Calculated properties

Ba3Co2O9 in R-3c was studied in DFT (r2SCAN), where its calculated band gap Eg equals 0.73 eV.
the tetragonal MgGaAl (0 0 1) surface in I4_1/amd, #141 was studied in DFT (r2SCAN), where its electron work function equals 3.60 eV.